{"compound": "interstitial F at the coincidence interface of B20 CoSi(001) with O-terminated α-quartz SiO2(0001)", "system": "most favourable interstitial site, a single solute atom per 1.54 nm², 8:7 in-plane cell ratio, misoriented by 0°, SiO2 strained 2.9%/1.8%", "method": "r²SCAN", "remark": "not checked against measurements; an idealized interface, with no sites tried inside the SiO2; the partner has distorted; may not be fully relaxed; the host has moments that may be an artifact; the interface was relaxed in a higher electronic state", "energy of the segregated solute minus that of the solute at an interstitial site in bulk CoSi [eV]": -6.18}